Calculated properties

compound, case, theory, remark, ΔEB(Al 2p3/2) relative to the substrate line [eV]
clean RuAl(110), "surface Al atom (bonded to 6 Ru and 3 Al, and to O of the adsorbate; level with the adsorbate-free surface's top heavy atom) beside reacted HCOOH (split into CHO2 (on Al and Ru) and H (on Ru)), surface concentration Γ = 1.00 nm⁻²", RPBE ΔSCF on r²SCAN+rVV10 geometries, "its lab check passed, but had no case like this; other products may be lower", 0.69